Ti(NMe2)4 adsorbed on β-Si3N4(0001) with 6.0 OH and 6.0 NH per nm², coverage 0.67 per nm², intact by r2SCAN+rVV10 (remark: not checked against measurements; the surface is metastable, as it has a lower form; at best metastable, as a reacted form is lower in r2SCAN+rVV10) => adsorption energy (negative if bound) -0.96 eV
InGaZnO₄ in a low-density amorphous state at 4.75 g/cm³, Zn atom (neighbours O at 1.89, 1.90 and 1.97 Å; H at 1.84 Å; nearest metal Zn at 2.80 Å; 1.84 Å from the defect) at an O vacancy holding two H (charge +2; as one H on metal and a hydroxyl; the missing O was bonded to 1 In and 3 Zn; nearest metals Zn at 1.9 Å, In at 1.9 Å, Zn at 2.0 Å, Zn at 3.1 Å and Zn at 3.2 Å) by HSE06 on r2SCAN geometries (remark: such values missed their lab check; a learned potential made the glass) => quadrupole coupling C_Q of ⁶⁷Zn 30.6 MHz, field-gradient asymmetry η 0.45
gas-phase reaction YCp2(NiPr2) → YCp2 + NiPr2 by PBE0-D3(BJ) (remark: not checked against measurements) => bond dissociation enthalpy at 298 K 339.7 kJ/mol, reaction entropy at 298 K and 1 bar 209 J/(mol K)
MoP (space group P-6m2), free-standing 2.39 nm thick (0001) film, 15 atomic layers, both faces Mo-terminated, 300 K, current along [11-20], by projection on atomic spheres by DFT-r2SCAN => share of the ballistic conductance (layer 1 from the top, Mo) 13.2 %, share of the ballistic conductance (layer 2 from the top, P) 0.5 %, share of the ballistic conductance (layer 3 from the top, Mo) 14.4 %, share of the ballistic conductance (layer 4 from the top, P) 0.7 %, share of the ballistic conductance (layer 5 from the top, Mo) 10.4 %, share of the ballistic conductance (layer 6 from the top, P) 0.8 %
decomposition of surface-bound Ru(CH₂C(CH)CH₂) to adsorbed Ru and adsorbed CH₂C(CH)CH₂ on ruthenium (0001) by optB88-vdW//rev-vdW-DF2 (remark: the same calculation in rev-vdW-DF2 missed its lab check) => activation barrier from the adsorbed reactant 0.73 eV
silanol-terminated α-quartz SiO₂(0001) slab (geminal SiOH: 9.7 nm⁻²), surface O atom (bonded to Si, and to Zr of the adsorbate; accepting an H bond from O; 0.3 Å above the adsorbate-free surface's top heavy atom) beside reacted Zr(NMe2)4 (turned into C8H25N4Zr (with H from the slab, on O)), coverage 0.70 per nm² by HSE06 ΔSCF on r2SCAN+rVV10 geometries (remark: its lab check passed, but had no case like this; other products may be lower) => core-level O 1s binding energy (from the vacuum level of the adsorbate-free surface, calibrated to one measured line) 536.00 eV, core-level O 1s binding-energy shift (relative to the substrate's own line) -1.98 eV
gas-phase reaction SiH3(OiPr) → SiH3 + OiPr by r2SCAN-D4//PBE0-D3(BJ) (remark: not checked against measurements) => bond dissociation enthalpy at 298 K 430.3 kJ/mol
gallium nitride, Pt dopant on a Ga site, net spin 3 μB at charge 0 and 2 μB at charge -1 by DD-r2SCAN (remark: such values missed their lab check) => emission width at 0 K (hole capture at charge -1) 0.35 eV
amorphous Al₂O₃ surface bearing 7.2 OH groups per nm², bis(ethylbenzene)molybdenum adsorbed on a full inhibitor layer of butylphosphonic acid (bound by BuPO3H2 + OH* → PC4H10O3* + H2O; 5.4 per nm²), less one molecule per cell,, 1.11 nm² cell by transition-state theory on HSE06-D3(BJ)//r2SCAN+rVV10 (remark: not checked against measurements; crowded by its periodic images; one patch of a glass that a learned potential made; the reference layer relaxed to a lower form; the slab has a lower form; with estimated vibrations) => Arrhenius activation energy of molecular desorption (250 °C) 0.81 eV, log10 of the rate constant of molecular desorption in s⁻¹ (150 °C) 8.8, log10 of the rate constant of molecular desorption in s⁻¹ (250 °C) 10.6, log10 of the rate constant of molecular desorption in s⁻¹ (350 °C) 11.9
AlH3Cl adsorbed on Al/Ni-terminated NiAl(110) by RPBE//rev-vdW-DF2 (remark: the same calculation in rev-vdW-DF2 missed its lab check) => formation energy (against Al(s), HCl(g) and H2(g)) -1.69 eV
electron-impact ion-pair formation from gas-phase NiBr₂ giving NiBr⁺ and Br⁻ by r2SCAN-D4//ωB97X-D3(BJ) (remark: not checked against measurements; a ground state's spin is unsure) => thermochemical threshold energy at 0 K 8.94 eV
gas-phase reaction Hf(N(CH3)2)3Cp + HOSiH2OSiH2OH → Hf(OSiH2OSiH2OH)(N(CH3)2)2Cp + HN(CH3)2, second reactant: a molecular model of a pair of neighbouring silanols; surface modeled: silica by transition-state theory with Eckart tunneling on r2SCAN-D4//ωB97X-D3(BJ) (remark: not checked against measurements; a proton relay through the neighboring OH wasn't searched, and can be far lower; overstated, as the saddle lies below the reactants) => log10 of the rate constant in cm³ molecule⁻¹ s⁻¹ (100 °C, high-pressure limit) -11.4, log10 of the rate constant in cm³ molecule⁻¹ s⁻¹ (200 °C, high-pressure limit) -12.9, log10 of the rate constant in cm³ molecule⁻¹ s⁻¹ (300 °C, high-pressure limit) -13.8, log10 of the rate constant in cm³ molecule⁻¹ s⁻¹ (400 °C, high-pressure limit) -14.5
amorphous Ga-Zn oxide (Ga:Zn = 1:2), Zn atom (bonded to 4 O; 2.35 Å from the defect) at an O vacancy holding one H (charge -1; as H on metal; the missing O was bonded to 4 Zn; nearest metals Zn at 1.6 Å, Zn at 1.8 Å, Zn at 1.9 Å, Zn at 2.1 Å and Zn at 2.9 Å) by LAK on r2SCAN geometries (remark: such values missed their lab check; a learned potential made the glass; it may ionize in a larger cell; metals trap two of the electrons, and in HSE06 such forms are almost never as stable as charge +1) => quadrupole coupling C_Q of ⁶⁷Zn 30.1 MHz
bare tungsten(110), reaction MoCp2H2 → MoH(C5H5)2* + H* (MoCp2H2 = bis(cyclopentadienyl)dihydridomolybdenum), 1.13 nm² cell by rev-vdW-DF2//r2SCAN+rVV10 (remark: r2SCAN+rVV10 missed its lab check on barriers; the adsorbed molecule has a nearly broken bond) => activation barrier (from the adsorbed state) 0.38 eV
aqueous cleavage of the Si-As bond of Si(OH)3-AsH2 (a cluster model of arsenic-doped silicon) by water, 3 further explicit waters, in pure water, associative path by ωB97M-V/SMD//B3LYP-D4 (remark: this method missed its lab check) => Gibbs energy of the reactant complex relative to the separated reactants (25 °C) 10.8 kJ/mol, Gibbs energy of the first intermediate relative to the separated reactants (adduct, 25 °C) 58.9 kJ/mol, Gibbs energy of the second transition state relative to the separated reactants (Si-As breaks, 25 °C) 72.9 kJ/mol, Gibbs energy of the second intermediate relative to the separated reactants (with the bond broken and a new group on the center, 25 °C) 65.3 kJ/mol, Gibbs energy of the product complex relative to the separated reactants (25 °C) -68.1 kJ/mol
HfO₂ glass, reaction Hf-O + H2 → Hf-H + H-O of one molecule with one Hf-O bond, at one 2 Å bond picked as typical, with the attacked Hf bonded to 5 O, and the leaving O to 4 Hf at angles of 102°, 108° and 123° to the bond by r2SCAN+rVV10 (remark: this method missed its lab check on reaction energies; a learned potential made the glass; other bonds change too; the search is unsure in glasses with a metal; the attacked bond doesn't fully break) => reaction energy (from the free gas and the empty glass, negative if favourable) 1.54 eV
Cl-covered Mo(100) at a coverage of 7.6 Cl atoms/nm², starting from the clean surface, removal of one surface atom as MoCl5(g), 0.79 nm² cell by RPBE//r2SCAN+rVV10 (remark: not checked against measurements; an upper bound; r2SCAN+rVV10's magnetism here may be an artefact) => removal energy (at the easiest site found, with any ligands taken from the surface) 7.95 eV
F_O defect in a-In-Ga-O (In/Ga = 2/1), at an O site originally bonded to Ga at 1.84 Å, In at 2.11 Å, In at 2.20 Å by HSE06 (relaxed in HSE06) (remark: a learned potential made the glass; not checked against measurements; one site in one model) => transition level below conduction band (+1/-1) -0.96 eV
cadmium-doped wurtzite ZnO (4.17% of cation sites), stress-free, one quasi-random Zn46Cd2O48 cell by DFT-r2SCAN (remark: not checked against measurements) => longitudinal sound speed along c at open circuit 6.36 km/s
diamond cubic Si (space group Fd-3m), interstitial B, net spin 1 μB at charge 0 and 0 μB at charge -1 by r2SCAN + one-dimensional multiphonon theory with HSE06 coupling (remark: one charge is never the lowest (negative U); from an extrapolated curve; other routes probably dominate; such values missed their lab check badly, and real capture can be far faster) => direct multiphonon capture cross-section at 300 K (hole capture at charge -1) 1.2e-16 cm²
the reaction HCN* → CN* + H* on Al-terminated θ-CuAl2(001) by optB88-vdW//rev-vdW-DF2 (remark: not checked against measurements; the surface itself rearranges) => reaction energy (each species adsorbed separately) 0.53 eV
gas-phase reaction IrCp(chd) → Ir(chd) + Cp, chd: 1,3-cyclohexadiene by a collision-limit estimate on PBE0-D3(BJ) (remark: not checked against measurements) => log10 of an upper bound on the high-pressure rate constant in s⁻¹ (200 °C) -36.4, log10 of an upper bound on the high-pressure rate constant in s⁻¹ (300 °C) -26.3, log10 of an upper bound on the high-pressure rate constant in s⁻¹ (400 °C) -19.3
cobalt aluminide (space group Pm3̄m, #221), O interstitial, most stable site, O next to 2 Co and 4 Al by DFT-r2SCAN (remark: run without spin, though r2SCAN would give the crystal moments; rough, from a coarse k-mesh) => relaxation volume 9.7 Å³
B1 Ru1 Ta1 (space group Pmma, #51), r2SCAN structure, axes b < c < a by DFT-r2SCAN => ballistic conductance per area (across the (111) plane) 0.779 ×10¹⁵ S/m²